DFT results

Formula	Space group	Functional	Calculated E_gap [eV]
BaI₆KRbSr	R3, rhombohedral	MS-PBEl	4.84
AlCuHfZn	F-43m, cubic	MS0	0.00